Computed values

monoclinic HgPbZn8Se6Te4 (#5) was studied in PBEsol, where its conduction-band effective mass equals 0.17 m_0.